Computed values

The reaction ZrCl4 → ZrCl3* + Cl* (dissociative adsorption) on bare β-Si3N4(0001) (simulation cell of area 1.50 nm²) was studied in r2SCAN+rVV10 (remark: other bonds change too), where its Zr-N distance at the transition state (a bond that the reaction forms) equals 2.20 Å, its Cl-Si distance at the transition state (a bond that the reaction forms) equals 2.65 Å and its Zr-Cl distance at the transition state (a bond that the reaction breaks) equals 4.03 Å.